Computed values

formula	symmetry	case	theory	net spin on the atom (in its Voronoi cell) [electrons]
monoclinic HfO2	-	La-on-Hf substitution complexed with a vacant O site, charge +2, spin 1/2, on the O site with 3 Hf at a mean 2.08 Å, about C1 symmetry, nucleus: Hf with 6 O at 1.98 to 2.13 Å, 2.13 Å from the atom with the most spin	PBEsol on HSE06 geometries	-0.015
4H-SiC	P63mc	Fe in an interstitial position, 4H polytype, charge 0, spin 1, about C3v symmetry, nucleus: Si with 4 C at 1.87 to 1.94 Å and 1 Fe at 2.33 Å, 2.33 Å from the atom with the most spin, mean of 3 alike	DD-PBE0 on HSE06 geometries	-0.001
diamond cubic Si	Fd-3m	C on Si's site next to Sb on Si's site, charge 0, spin 1/2, about C3v symmetry, nucleus: Si with 4 Si at 2.35 to 2.37 Å, 5.63 Å from the atom with the most spin, mean of 3 alike	r2SCAN on HSE06 geometries	0.011